Computed values

| compound | symmetry | method | result |
|---|---|---|---|
| RbK2Mn2F7 | I4/mmm | r2SCAN+U and HSE06 | ε∞ 2.11; ionic permittivity 7.41; index of refraction 1.45; birefringence 0.007; normal-incidence reflectance below the band gap 0.034; electronic polarisability 12.4 Å³ per formula unit |
| ZnTiO3 | Cmc21 | r2SCAN | ε∞ 5.49; ionic permittivity 117; index of refraction 2.34; birefringence 0.157; normal-incidence reflectance below the band gap 0.161; electronic polarisability 7.54 Å³ per formula unit |
| Sc3CrO6 | R-3 | HSE06 | ε∞ 4.13; index of refraction 2.03; birefringence 0.021; normal-incidence reflectance below the band gap 0.116; electronic polarisability 13.8 Å³ per formula unit |
| BiInTeO6 | P-31c | HSE06 | ε∞ 4.49; index of refraction 2.12; birefringence 0.047; normal-incidence reflectance below the band gap 0.129; electronic polarisability 15.9 Å³ per formula unit |
| Sr6BiAl(BO3)6 | R-3 | r2SCAN | ε∞ 3.18; ionic permittivity 8.86; index of refraction 1.78; birefringence 0.045; normal-incidence reflectance below the band gap 0.079; electronic polarisability 39.7 Å³ per formula unit |
| BaGa2TeO6 | C2/c | HSE06 | ε∞ 3.40; index of refraction 1.84; birefringence 0.125; normal-incidence reflectance below the band gap 0.088; electronic polarisability 16.6 Å³ per formula unit |
| SrCaAg2P2 | P-3m1 | HSE06 | ε∞ 10.3; index of refraction 3.21; birefringence 0.475; normal-incidence reflectance below the band gap 0.275; electronic polarisability 23.9 Å³ per formula unit |
| AgVOF4 | P21/c | HSE06 | ε∞ 3.07; index of refraction 1.75; birefringence 0.066; normal-incidence reflectance below the band gap 0.075; electronic polarisability 8.90 Å³ per formula unit |